Simulation summary

Compound, Symmetry, System, Theory, Remark, Result
TaV2MoSe6 (tantalum vanadium molybdenum selenide), "R3, no. 146", external pressure of 5 GPa, r2SCAN, doubtful: the gap is so narrow that the bands may be crossed or inverted, calculated energy gap 0.04 eV
Fe2PtPd intermetallic, "P4/mmm, no. 123", ε_biax = +2.4% in the (001) plane, SevenNet-l3i5 (machine-learned potential), -, E_strain 8.469 meV/atom; half-trace of the in-plane stress tensor (compression negative) 3.697 GPa